DFT results

* the aqueous cleavage of the Sc-O bond of Sc(OH)F(H2O)-OSc(OH)2(H2O) (a cluster model of Sc2O3) by OH⁻, 3 further explicit waters, etchant at 1 mol/L, hydrolysis: r²SCAN-D4/SMD//B3LYP-D4 (remark: this method missed its lab check; the metal has fewer neighbors than in many solids, so may react far more easily than its film; the metal may hold too few waters; ωB97M-V's barriers on metals are below measured ones; forms with a further bridge, which can be much lower, were left out) Δ‡G at 25 °C (greatest increase from the reactants or any preceding local minimum) 38.1 kJ/mol, log₁₀(k_TST/s⁻¹) per bond (25 °C, [etchant] = 1 M) 6.1